Simulation summary

When vanadium (V, which isn't a vacancy) on Ga's site in zinc-blende GaAs (space group F-43m) (charge -1, spin 3/2, about C3v symmetry, nucleus: As with 3 Ga at 2.42 to 2.44 Å and 1 V at 2.51 Å, 2.51 Å from the atom with the most spin, mean of 3 alike) is calculated with PBEsol on HSE06 geometries (remark: the isotropic part lacks core polarization; in a test radical the isotropic part was over 25% off the all-electron value), the isotropic part of the ⁷⁵As hyperfine interaction is -41.6 MHz and the ⁷⁵As anisotropic hyperfine constant b (A∥ = a + 2b) is -4.09 MHz.